[r2SCAN shifted to the HSE06 gap] monoclinic Na3PaF7 in Cm: absorption threshold for vertical transitions at α = 1 μm⁻¹ = 3.41 eV, calculated optical absorption onset relative to Eg = 0.44 eV, absorption threshold for vertical transitions at α = 10 μm⁻¹ = 8.83 eV, α_dir(589 nm) = 0.00 per μm, ideal solar conversion efficiency of a 0.5 micron thick PV cell without phonon-assisted absorption = 0.9 %